Computed values

We ran r²SCAN on a (100)-oriented HfFeNiSi2 surface (space group #119) (7.4 Å thick layer) (remark: doubtful) and found that its surface energy γ is 2.4 J m-2.